According to r2SCAN, Pt₂RuY₅ (Pbam, no. 55) has an average Bader charge of Y of 1.51 e, an average Bader charge of Ru of -2.72 e and an average Bader charge of Pt of -2.42 e.
According to r2SCAN, Sc2ZrP (Cmcm) has an average Bader charge of Sc of 1.22 e, an average Bader charge of Zr of -0.25 e and an average Bader charge of P of -2.20 e.
According to r2SCAN, ZnAu₂Ba (Pnma, no. 62) has an average Bader charge of Ba of 1.31 e, an average Bader charge of Au of -0.81 e and an average Bader charge of Zn of 0.31 e.
According to r2SCAN, HgRb₂B₉Se₉ (P1̄, no. 2) has an average Bader charge of Rb of 0.86 e, an average Bader charge of Hg of 0.42 e, an average Bader charge of B of 0.50 e and an average Bader charge of Se of -0.74 e.
According to r2SCAN+rVV10, C₁₇H₁₅ClO₃S (P1̄, no. 2) has an average Bader charge of C of 0.03 e, an average Bader charge of H of 0.06 e, an average Bader charge of O of -1.30 e, an average Bader charge of S of 2.70 e and an average Bader charge of Cl of -0.27 e.
At the r2SCAN+rVV10 level, C₁₃H₂₀Cl₂N₂Ru (Cc, no. 9) shows an average Bader charge of N of -1.31 e, an average Bader charge of H of 0.08 e, an average Bader charge of Ru of 1.03 e, an average Bader charge of C of 0.09 e and an average Bader charge of Cl of -0.62 e.
According to r2SCAN, Zn₃Pd₂Y₂ (C2/m, no. 12) has an average Bader charge of Y of 1.65 e, an average Bader charge of Pd of -1.31 e and an average Bader charge of Zn of -0.23 e.
At the r2SCAN level, Y4AlSe2S (P2/m) shows an average Bader charge of Y of 1.65 e, an average Bader charge of Al of -1.87 e, an average Bader charge of Se of -1.54 e and an average Bader charge of S of -1.65 e.